Crystal; Method; Strain and steric energy penalty [eV per dimer]; Ionization potential (IP) [eV]
+1% strained Si surface made up of H-Si-Si-F dimers; DFT (PBE); 0.13; 5.46
bridged dimer structure H₂N–Si(O)–NH–Si(NH)–NH₂ (ε = −1%); DFT (PBE); 1.58; 3.37
O-bridged dimer NC-Si-O-Si-H (ε = +1.5%); DFT (PBE); 0.26; 6.71
H₂N-Si-Si-NH₂ dimer structure; DFT (PBE); 0.12; 3.57